Computed values

(010)-oriented Mg3Zn3SSe5 surface (Cm), film thickness 18.5 Å by DFT (PBE) → calculated band-gap energy 1.96 eV
(101)-oriented CuO surface (P42/mmc), film thickness 15.1 Å by SevenNet-0 (machine-learned potential) → surface energy 0.60 J/m^2